First-principles data

| Compound | Space group | System | Functional | Average volume per atom [A^3/atom] |
|---|---|---|---|---|
| Fe$_{3}$Pd$_{4}$ | C2/m, No. 12 | - | BEEF-vdW | 14.4 |
| Ca$_{2}$SnPbAsP | P4mm, No. 99 | (001) plane strained biaxially by +3% | r²SCAN | 28.6 |